crystal, space group, system, theory, remark, result
Sr2Co2OSe2F2, I4/mmm, under 12 GPa, DFT (PBEsol), without LO-TO splitting, highest-frequency Γ mode without LO–TO splitting 438 cm^-1
Rb3TeF, Pm-3m, -, r2SCAN meta-GGA, -, calculated density 3.965 g/cc; mean NN distance 2.992 Å; unit-cell edge length a 5.526 Å; average Rb-site bond length (2 nearest neighbors) 2.763 Å